Calculated properties

## reaction Ru(chd)(CO)3* → Ru(CO)3* + chd* on Ru(0001) precovered with 7.5 O per nm², 1.59 nm² cell, chd: 1,3-cyclohexadiene
r2SCAN+rVV10//rev-vdW-DF2 results
remark: the same calculation in rev-vdW-DF2 missed its lab check on clean surfaces' barriers; only an estimate, as no saddle converged
activation barrier from the adsorbed reactant: 2.69 eV
energy of the transition state relative to the gas-phase reactant: -0.38 eV

## reaction MoH(cyclo[CCHCHCHCH])(CO)3* → MoH(CO)3* + cyclo[CCHCHCHCH]* on Mo(110)
RPBE//rev-vdW-DF2 results
remark: the barrier may be far too high, as the path may not begin at the reactant's lowest pose
activation barrier from the adsorbed reactant: 0.62 eV